DFT results

LaMn2GeC (space group Cmcm); r²SCAN; centre of gravity of the occupied Ge 4s states with respect to the Fermi energy -8.96 eV; per-atom electron population of the occupied Ge(4p) states 3.3; centre of gravity of the occupied Ge 4p states with respect to the Fermi energy -2.86 eV; per-atom electron population of the occupied C(2p) states 3.4; centre of gravity of the occupied C 2p states with respect to the Fermi energy -2.38 eV
Y4SnC2S (space group P-6m2); r²SCAN; centre of gravity of the occupied C 2p states with respect to the Fermi energy -1.55 eV; per-atom electron population of the occupied S(3p) states 4.8; centre of gravity of the occupied S 3p states with respect to the Fermi energy -3.95 eV
ScFe2BC (space group Cmcm); r²SCAN; centre of gravity of the occupied C 2p states with respect to the Fermi energy -3.81 eV
Y6C3Te2 (space group C2/m); r²SCAN; centre of gravity of the occupied Te 5p states with respect to the Fermi energy -3.70 eV